First-principles data

TiAl12 [I4/m], (321)-oriented surface
functional: RPBE
ΔE_N (RPBE): -1.10 eV